substitutional defect Ti_S in an unsupported 1T-HfS$_{2}$ sheet one monolayer thick | hybrid DFT (HSE06) (remark: the same atoms are lower as another defect; such sites, shapes and spins missed their lab check) | Bader partial charge on the Ti atom, cell charge -1 0.68 e | nearest-neighbor distance of the Ti atom (to S) in the -2 charge state 2.43 angstrom | height of the Ti atom above the outermost atomic plane (q = -2) 0.62 angstrom | Bader partial charge on the Ti atom, cell charge -2 0.68 e
bare anatase TiO2(101), top Ti atom (originally bonded to 5 O) carrying 2 dmae (the surface has 2 H on its O atoms; dmae = 2-dimethylaminoethoxide), 1.55 nm² cell | r2SCAN+rVV10 (remark: crowded by its periodic images) | atomic charge of Ti from Bader analysis 2.36 e | Q$_{Bader}$(ligands, total) -0.92 e | outward shift of the Ti atom 0.34 angstrom | shortest surface bond of the Ti atom 1.96 angstrom | residual coordination number of the Ti atom to the surface 4